Calculated properties

We ran r²SCAN on TaSbO5 (P21/c) and found that its shear modulus is 84 GPa and its Young's modulus is 211 GPa.